First-principles data

Ga3AlO6 in Cm, -2% uniaxial strain along [001]
functional: DFT (PBEsol)
longest Ga–X distance (X = first-shell neighbor): 2.061 Å
mean lateral strain ε_lat: 0.660 %